Simulation summary

Crystal  Symmetry  Method  Remark  Result
cubic KIn6  Pm-3m, No. 221  PBEsol  without LO-TO splitting  highest zone-center phonon frequency 239 cm⁻¹
Mn2C  Pnnm  PBEsol  -  net magnetic moment 0.98 μB per atom